DFT results

1. zinc-blende InSb (110) surface (F-43m, No. 216), 9.4 Å film: PET-MAD-S 1.6 (machine-learned potential) specific surface energy 0.47 J m⁻²
2. NaTl-type ZnLi (Fd-3m, No. 227): revPBE (remark: doubtful: it includes the strain energy of another functional's geometry) E_form -0.17 eV per atom